Calculations on BeHg₃S₂Se₂ in Cmm2, #35 with r2SCAN yield an orientationally averaged effective hole mass (harmonic average) of 0.799 m_e and an optical transition energy (median) of 3.967 eV. With rVV10, we obtain for C₄H₅N₃O₂ in P1, #1 (under an applied pressure of 2 GPa) (remark: doubtful: it relaxed to a cell whose proportions differ from the given one's by over 8%) an orientationally averaged effective hole mass (harmonic average) of 1.250 m_e. With r2SCAN, we obtain for C4Si in R3m (+1.2% uniaxial strain along [0001]) an orientationally averaged effective hole mass (harmonic average) of 0.517 m_e, a strain-induced change in total energy of 2.789 meV atom⁻¹ and a stress along the uniaxial loading direction (positive for tension) of 9.909 GPa. With MGGAC, we obtain for Mg₃S₂Te in P6₃mc, #186 an orientationally averaged effective hole mass (harmonic average) of 0.576 m_e. Calculations on Hg₃Mg₅S₇Se in P3m1, #156 (under biaxial strain of +1% in the (0001) plane) with rSCAN yield an orientationally averaged effective hole mass (harmonic average) of 0.444 m_e. With MS-PBEl, we obtain for C₇H₄Br₂Se in P2₁/m, #11 (remark: doubtful) an orientationally averaged effective hole mass (harmonic average) of 3.282 m_e. Calculations on Hf₂S₆Se₄Sn₃ in P3m1, #156 with LDA yield an orientationally averaged effective hole mass (harmonic average) of 0.291 m_e. Calculations on Rb4MoS4 in P-43m (+1.2% shear strain between [110] and [001]) with r2SCAN yield an orientationally averaged effective hole mass (harmonic average) of 2.344 m_e, a largest atomic spin magnetic moment of 1.475 μB, a strain-induced change in total energy of 0.126 meV atom⁻¹ and a shearing stress of 0.083 GPa. Calculations on C3H5NTe2 in P-1 with r2SCAN+D3(BJ) (remark: doubtful) yield an orientationally averaged effective hole mass (harmonic average) of 2.258 m_e. Calculations on C₄H₆N₂S₂Sn in Pmmn, #59 with HSE06+D3 (remark: doubtful) yield an orientationally averaged effective hole mass (harmonic average) of 1.953 m_e. With rMS-RPBEl, we obtain for FeP₄Ru in P2/m, #10 (under biaxial strain of -1% in the (001) plane) an orientationally averaged effective hole mass (harmonic average) of 0.355 m_e, a strain-induced change in total energy of 4.081 meV atom⁻¹ and a half-trace of the in-plane stress tensor (compression negative) of -4.914 GPa. Calculations on La2CAt2 in P-3m1 with r2SCAN+D3(BJ) yield an orientationally averaged effective hole mass (harmonic average) of 1.571 m_e. With r2SCAN+D3(BJ), we obtain for C₁₂H₈O₄S₄ in C222₁, #20 (remark: doubtful) an orientationally averaged effective hole mass (harmonic average) of 8.991 m_e. Calculations on Pb2TiSnO6 in P4/mmm with TPSS yield an orientationally averaged effective hole mass (harmonic average) of 0.480 m_e. With TASK, we obtain for CrS₄Se₂W₂ in P3m1, #156 an orientationally averaged effective hole mass (harmonic average) of 1.044 m_e. With r2SCAN+D3(BJ)-ATM, we obtain for C₄H₁₀N₄Se₂ in P1̄, #2 (under an applied pressure of 4 GPa) (remark: doubtful) an orientationally averaged effective hole mass (harmonic average) of 1.473 m_e. Calculations on Y2GaAlN4 in C2/m with TASK yield an orientationally averaged effective hole mass (harmonic average) of 0.600 m_e. With r2SCAN, we obtain for Cl₆GaSb in R3̄, #148 an orientationally averaged effective hole mass (harmonic average) of 1.509 m_e. Calculations on S₂Tl₂Zn in Ibam, #72 with r2SCAN yield an orientationally averaged effective hole mass (harmonic average) of 0.781 m_e. Calculations on BeCu₂F₄ in I4̄2m, #121 with optB88-vdW (remark: doubtful) yield an orientationally averaged effective hole mass (harmonic average) of 5.378 m_e. Calculations on Lu2ZnPtO6 in C2/m with PBEsol yield an orientationally averaged effective hole mass (harmonic average) of 1.557 m_e. With r2SCAN, we obtain for B7N2P3As2 in R3m (remark: doubtful: the gap is so narrow that the bands may be inverted) an orientationally averaged effective hole mass (harmonic average) of 0.340 m_e. With SCAN+rVV10, we obtain for HfS₈SnTi₂ in P3m1, #156 (under an applied pressure of 3 GPa) an orientationally averaged effective hole mass (harmonic average) of 0.771 m_e. Calculations on beta-Cl₃NY₂ in C2/m, #12 with PBEsol yield an orientationally averaged effective hole mass (harmonic average) of 2.401 m_e. Calculations on Ga2SeSTe in Cc with HSE06 (remark: doubtful) yield an orientationally averaged effective hole mass (harmonic average) of 0.536 m_e. With LDA, we obtain for BiK₂S₄Y in P2/m, #10 (remark: doubtful) an orientationally averaged effective hole mass (harmonic average) of 0.891 m_e. With r2SCAN, we obtain for Br₆Ca₂LiNa in R3, #146 an orientationally averaged effective hole mass (harmonic average) of 1.121 m_e. With rVV10, we obtain for C₁₄H₄S₁₂ in P1̄, #2 (under biaxial strain of -2% in the (001) plane) (remark: doubtful) an orientationally averaged effective hole mass (harmonic average) of 1.372 m_e. With r2SCAN, we obtain for Cs2PbZn2S4 in C2/m (+1.6% biaxial strain in the (001) plane) an orientationally averaged effective hole mass (harmonic average) of 1.226 m_e, an optical transition energy (median) of 5.603 eV, a strain-induced change in total energy of 2.512 meV atom⁻¹ and a half-trace of the in-plane stress tensor (compression negative) of 0.987 GPa. Calculations on CsCl-type MgO (under an applied pressure of 12 GPa) with r2SCAN yield an orientationally averaged effective hole mass (harmonic average) of 1.069 m_e. Calculations on LiSn2Cl5 in P1 with r2SCAN-L (remark: doubtful) yield an orientationally averaged effective hole mass (harmonic average) of 1.165 m_e. With r2SCAN, we obtain for K₂O₄PbSn in P6̄m2, #187 (remark: doubtful) an orientationally averaged effective hole mass (harmonic average) of 8.730 m_e.